Simulation summary

Calculations on the (111) surface plane of fluorite-type cobalt disilicide in No. 225 (film thickness 6.1 Å) with PBEsol yield a work function φ of 5.21 eV. As measured, CoSi2 (Fm-3m) has a work function of 4.4 eV (approximate mid-value of reported values).
With r2SCAN, we obtain for a P atom occupying a Sb lattice site in zinc-blende aluminum antimonide (1-in-16 replacement) a length of lattice vector a of 6.136 angstrom, a mean dopant–neighbour distance over the 4 closest atoms of 2.435 angstrom and a relative change in volume per atom of -2.261 %.